Zr3Ni8In [#160]
functional: DFT-r2SCAN
g(E_F): 0.69 per eV per atom

PdAgAu4 [#12]
functional: DFT-r2SCAN
lightness (L*): 83
a* (CIELAB colour): 0.00
b* value: 7
colour coordinate C* (CIELAB): 7

ZrFe3Ge2 [P63/mmc]
functional: DFT-r2SCAN
modulus of rigidity (G): 59.1 GPa
elastic modulus (E): 155 GPa
transverse contraction ratio: 0.31
density ρ: 7.66 g/cc
bulk modulus: 132 GPa
universal anisotropy index A^U: 0.84

SrRhTeO6 [P312]
functional: DFT-r2SCAN
DOS effective mass m_d* of the conduction band: 8.4 m_e
300 K effective density of conduction-band states N_C: 6.1e+20 cm⁻³
spacing of the two lowest conduction bands in the spin channel of the CBM: 2.18 eV
energy distance to the bottom of the conduction band of opposite spin: 1.98 eV
m_h*: 3.1 m_e
hole density-of-states effective mass: 1.9 m_e

Bi6CrO12 [R-3]
functional: DFT-r2SCAN
net spin moment: 0.0 μB/atom

CeNpO2Te [#107]
functional: DFT-HSE06
theoretical minimum direct band gap: 2.37 eV

C3H9B3Cl9N3Si3 [#161]
functional: r²SCAN+rVV10 shifted to the HSE06 gap
static refractive index n(0): 1.66
high-frequency dielectric constant: 2.77
index of refraction n for 589 nm light: 1.68
birefringence in the long-wavelength limit: 0.080
589 nm birefringence: 0.085
Abbe value: 49

EuB5O7F3 [Cmc21]
functional: DFT-r2SCAN
volume scaling exponent of the magnetic moment: 0.00
bulk modulus: 33.4 GPa

Cs3MnF6 [#139]
functional: r²SCAN+U
effective mass of conduction electrons within the a–b plane: 2.4 m_e

Rb2K2HgAs2 [#166]
functional: r²SCAN+rVV10 shifted to the HSE06 gap
ordinary refractive index at 589 nm: 2.51
refractive index n in the crystallographic c direction at λ = 589 nm: 3.70

Cs3RbCu2P2 [#6]
functional: r²SCAN+rVV10
hull distance: 4 meV per atom
energy of cohesion: 2.73 eV per atom
density ρ: 4.49 g/cc

ScRhZn11 [#12]
functional: DFT-r2SCAN
wavelength of the dip in R(λ): 470 nm
reflectivity at the dip wavelength: 53 %

cubic perovskite CsYbF3
functional: DFT-r2SCAN
volume-normalized absorption cross section of a small nanosphere in water (400–700 nm): 9.3 μm²/μm³
volume-normalized absorption cross section of a small nanosphere in water (700–1350 nm): 0.83 μm²/μm³

Gd3Si2S8Br [#15]
functional: DFT-r2SCAN
hydrostatic pressure coefficient of the energy gap: 35.9 meV/GPa
theoretical bandgap volume deformation potential α_V: -1.93 eV
theoretical logarithmic volume derivative of the minimum direct bandgap: -2.06 eV
volume scaling exponent of the magnetic moment: 0.01
bulk modulus: 53.8 GPa

AlCrO4 [#65]
functional: r²SCAN+U
R at λ = 450 nm: 19 %
R at λ = 550 nm: 12 %
R at λ = 633 nm: 32 %
R at λ = 650 nm: 34 %

LiCuP3O9 [#2]
functional: r²SCAN+U
net spin moment: 0.1 μB/atom

MgHg3Cl8 [#166]
functional: r²SCAN+rVV10
theoretical minimum vertical band gap in the presence of SOC: 2.51 eV

EuPt2Si2 [#129]
functional: DFT-r2SCAN
unscreened plasma frequency: 3.66 eV
v_F,rms: 3.77 ×10⁵ m/s
figure of merit ρ_0λ: 15.3 ×10⁻¹⁶ Ω m²
minimum plasma frequency: 2.14 eV
ħω_p (max): 4.22 eV
ρ × λ (best axis): 12.1 ×10⁻¹⁶ Ω m²

perovskite-type CdGeO3
functional: DFT-r2SCAN
principal EFG component V_zz at the Cd site: -6.60 ×10²¹ V/m²
EFG asymmetry (Cd): 0.27
principal EFG component V_zz at the Ge site: -1.34 ×10²¹ V/m²
EFG asymmetry (Ge): 0.49
absolute value of eQV_zz/h at the germanium nucleus: 6.33 MHz
frequency of the uppermost Ge NQR line: 1.03 MHz

Ca2Ag5Zn2 [#123]
functional: DFT-r2SCAN
ρλ product along the least favorable axis: 18.4 ×10⁻¹⁶ Ω m²

YSc3Ga2 [#71]
functional: DFT-r2SCAN
theoretical band gap: 0.0 eV

LaPuO2Te [#107]
functional: DFT-r2SCAN
net spin moment: 1.0 μB/atom

W2IrB2 [#71]
functional: DFT-r2SCAN
E_form: -0.3 eV per atom

AgBiF5 [#15]
functional: DFT-HSE06
theoretical minimum direct band gap: 2.23 eV
theoretical E_gap with SO coupling: 2.13 eV